Simulation summary

crystal & case & theory & remark & result \\
\hline
Si(100)-(2×1), with one F on each dimer atom & etch step (*Si)2(*SiF)SiF + HF(g) → (*Si)2SiF2 + *SiHF (HF breaking the Si-Si dimer bond; doped with As; As in place of a subsurface Si, two bonds from the site), 1.18 nm² cell & r²SCAN+rVV10 & a state is metallic, and so sensitive to the k-mesh & Si-F distance at the transition state (a bond that the reaction forms) 1.94 Å; Si-H distance at the transition state (a bond that the reaction forms) 2.08 Å; fluorine–hydrogen separation in the transition state for the bond that breaks 1.01 Å; TS bond distance of the Si–Si bond cleaved in the reaction 2.94 Å; lower limit on the imaginary-mode frequency ν$_i$ at the saddle point 409 cm-1 \\
(101) surface of α-cristobalite SiO$_2$ bearing 2.4 trimethylsiloxy and 2.4 OH groups per nm² & etch step (*O)Si(CH3)3 + HF(g) + NH3(g) → (*O)SiF(CH3)2 + CH4(g) + NH3(g) (HF replacing CH3, with NH3 as the proton's relay), surface area of 1.63 nm² per cell & r²SCAN+rVV10 & - & interatomic Si-F distance in the activated complex (bond made by the reaction) 1.71 Å; interatomic N-H distance in the activated complex (bond made by the reaction) 1.01 Å; interatomic C-H distance in the activated complex (bond made by the reaction) 1.34 Å; interatomic F-H distance in the activated complex (bond cleaved by the reaction) 2.55 Å; interatomic N-H distance in the activated complex (bond cleaved by the reaction) 1.38 Å; interatomic Si-C distance in the activated complex (bond cleaved by the reaction) 2.08 Å \\